{"compound": "ZrTiSe3S3", "space_group": "Pm", "method": "LDA", "volume [Å³ per atom]": 19.8}
{"compound": "Ca2Rh3As", "space_group": "R-3m", "system": "-0.5% biaxial strain in the (0001) plane", "method": "PET-OMAD-S (machine-learned potential)", "volume [Å³ per atom]": 17.0}